Holes in Cu2WSe4 in P-42m was studied in HSE06 + SOC, where its Seebeck coefficient at 900 K and a carrier concentration of 1e+18 cm⁻³ equals 734 uV/K, its Seebeck coefficient at 900 K and a carrier concentration of 1e+19 cm⁻³ equals 536 uV/K, its Seebeck coefficient at 900 K and a carrier concentration of 1e+20 cm⁻³ equals 340 uV/K and its Seebeck coefficient at 900 K and a carrier concentration of 1e+21 cm⁻³ equals 156 uV/K.
Electrons in the conduction band of Cu3Au-type Pt3Pb was studied in r²SCAN + SOC (remark: The undoped crystal's own electrons and holes change the coefficient by 10 μV/K or more up to 10²¹ per cm³ at 300 K, up to 10²¹ at 600 K and up to 10²¹ at 900 K, and the second set's often at heavier doping and lower temperature too. Those values, of which some even have their sign reversed, hang on the overlap, and on giving electrons and holes the same relaxation time. HSE06 gives these bands no gap), where its Seebeck coefficient at 900 K and a carrier concentration of 1e+18 cm⁻³ equals 13 uV/K, its Seebeck coefficient at 900 K and a carrier concentration of 1e+19 cm⁻³ equals 13 uV/K, its Seebeck coefficient at 900 K and a carrier concentration of 1e+20 cm⁻³ equals 9 uV/K and its Seebeck coefficient at 900 K and a carrier concentration of 1e+21 cm⁻³ equals -26 uV/K.
Electrons in BaSn3Te4 in Cmmm was studied in r²SCAN + SOC (remark: The undoped crystal's own electrons and holes change the coefficient by 10 μV/K or more up to 10¹⁸ per cm³ at 600 K and up to 10¹⁹ at 900 K, and the second set's often at heavier doping and lower temperature too. Those values hang on the gap, and on giving electrons and holes the same relaxation time. r2SCAN usually makes a gap too narrow. HSE06 gives these bands a gap of 0.41 eV), where its Seebeck coefficient at 900 K and a carrier concentration of 1e+18 cm⁻³ equals -97 uV/K, its Seebeck coefficient at 900 K and a carrier concentration of 1e+19 cm⁻³ equals -269 uV/K and its Seebeck coefficient at 900 K and a carrier concentration of 1e+20 cm⁻³ equals -201 uV/K.
Within HSE06 + SOC, electrons in the conduction band of KMgSb in P4/nmm is found to have a Seebeck coefficient at 900 K and a carrier concentration of 1e+18 cm⁻³ of -563 uV/K, a Seebeck coefficient at 900 K and a carrier concentration of 1e+19 cm⁻³ of -368 uV/K, a Seebeck coefficient at 900 K and a carrier concentration of 1e+20 cm⁻³ of -202 uV/K and a Seebeck coefficient at 900 K and a carrier concentration of 1e+21 cm⁻³ of -118 uV/K.